DFT results

## Fe3Ge (space group Pm-3m), Bi substituting for Ge, 1 in 8
MACE-MPA-0 (machine-learned potential) results
ΔE$_{sub}$: 2.3 eV

## ordered CoGa$_{0.2}$Al$_{0.8}$ (space group #123), (1 1 0) face, t$_{film}$ = 4.0 Å
r2SCAN results
remark: doubtful
DOS near E$_{F}$ (about ±0.2 eV): 0.529 states/eV per atom
spin polarization near the Fermi level: -7.41 %

## Li3AlGa2S6 (space group Cm)
HSE06 results
E$_{form}$: -1.1 eV per atom

## Hf$_{8}$Sn (space group #139), (1 0 0) face, t$_{film}$ = 14.2 Å
PET-OMAD-S (machine-learned potential) results
surface formation energy: 2.1 J/m^2

## MgScPt (space group P-62m)
r2SCAN results
DOS near E$_{F}$ (about ±0.2 eV): 0.724 states/eV per atom

## Ta$_{3}$Bi$_{2}$S$_{6}$ (space group #193), neutral He interstitial (He$_{i}$), 44-atom cell, chemical potentials of the pure elements
MACE-MPA-0 (machine-learned potential) results
E$_{form}$: 0.0 eV

## In$_{3}$Ga$_{3}$PAs$_{5}$ (space group #6)
GW (G0W0 from r²SCAN) results
theoretical widest band gap in the vicinity of the Fermi level: 0.929 eV
theoretical E$_{gap}$ (HOMO-LUMO): 0.929 eV

## ZrTi4Ir (space group C2/m)
PET-OMat-S (machine-learned potential) results
lowest q = 0 optical phonon frequency ν$_{opt}$ (minus sign if imaginary): 113.1 cm-1

## Sr$_{2}$Pd$_{3}$ (space group #15), Sr-site Ta (TaSr), 1 of 12 replaced
r²SCAN+rVV10 results
remark: doubtful: it includes the strain energy of another functional's geometry
ΔE$_{sub}$: 3.2 eV

## W$_{3}$B$_{2}$ (space group #127)
SG4 results
DOS near E$_{F}$ (about ±0.4 eV): 0.435 states/eV per atom

## KLaFe$_{2}$O$_{6}$ (space group #123), neutral K-on-La antisite defect (KLa), 40 atoms per supercell
PBEsol+DMFT results
maximum dynamically screened moment of a d shell in the paramagnetic state: 3.532 μB
maximum equal-time d-shell moment: 3.726 μB

## MnPtCuAl (space group #216), (1 1 0) face, t$_{film}$ = 8.5 Å
PBEsol results
electron work function: 4.6 eV